When an O atom (bonded to 2 Ga and 1 Zn; 2.65 Å from the defect) at interstitial H (charge +1; as a hydroxyl; nearest metals Ga at 2.4 Å, In at 2.6 Å, Zn at 2.7 Å, Zn at 2.7 Å and Ga at 2.9 Å) in amorphous InGaZnO4 (cooled at 3 K/ps) is calculated with HSE06 on r2SCAN geometries (remark: such values missed their lab check; a learned potential made the glass), the C_Q(¹⁷O) is 5.10 MHz.